Crystal; Symmetry; Case; Functional; Remark; Result
vanadium(III) oxychloride; Pmmn, no. 59; (001) biaxial strain, ε = +2.25%; rVV10; -; lowest Γ-point phonon frequency excluding acoustic modes (imaginary reported as negative) 106.5 cm^-1
CoPd; P-6m2; +1.5% uniaxial strain along [0001], other dimensions held; DFT-PBEsol; -; lowest Γ-point phonon frequency excluding acoustic modes (imaginary reported as negative) 132.6 cm^-1
B2 C3 Hf2 Ti3; Cm, no. 8; -; PET-OMat-S (machine-learned potential); -; lowest Γ-point phonon frequency excluding acoustic modes (imaginary reported as negative) 153.6 cm^-1
As1 Ba1 Mg1; I4/mmm, no. 139; -; SevenNet-l3i5 (machine-learned potential); -; lowest Γ-point phonon frequency excluding acoustic modes (imaginary reported as negative) -98.49 cm^-1
Ge7 Sn1; P-43m, no. 215; -; DFT-PBE; -; lowest Γ-point phonon frequency excluding acoustic modes (imaginary reported as negative) 61.97 cm^-1
LiNbO3-type InFeO3; -; -; SevenNet-l3i5 (machine-learned potential); not the ground state; lowest Γ-point phonon frequency excluding acoustic modes (imaginary reported as negative) 123.3 cm^-1
O2 Sn1 Zn1; I4mm, no. 107; -; DFT (LDA); -; lowest Γ-point phonon frequency excluding acoustic modes (imaginary reported as negative) 158.1 cm^-1
Ge2 Pb1 Sn1; Pmm2, no. 25; (100) biaxial strain, ε = -1.6%; DFT-PBEsol; -; lowest Γ-point phonon frequency excluding acoustic modes (imaginary reported as negative) 23.15 cm^-1
Cl1 I2 K3; P-3m1, no. 164; (11-20) biaxial strain, ε = -1.2%; DFT (r2SCAN); -; "lowest Γ-point phonon frequency excluding acoustic modes (imaginary reported as negative) 46.08 cm^-1; ⟨ε_∞⟩ 2.628; directionally averaged long-wavelength refractive index 1.621"
Ba2ZrTiO6; P4mm; +3% biaxial strain in the (001) plane; DFT-PBEsol; -; "lowest Γ-point phonon frequency excluding acoustic modes (imaginary reported as negative) -119.9 cm^-1; ⟨ε_∞⟩ 5.420; directionally averaged long-wavelength refractive index 2.328"
Pt3 Th1; Pm-3m, no. 221; -; DFT-PBEsol; -; lowest Γ-point phonon frequency excluding acoustic modes (imaginary reported as negative) 96.92 cm^-1
tetragonal hafnium oxide; -; -; PET-OMAD-S (machine-learned potential); -; lowest Γ-point phonon frequency excluding acoustic modes (imaginary reported as negative) 89.75 cm^-1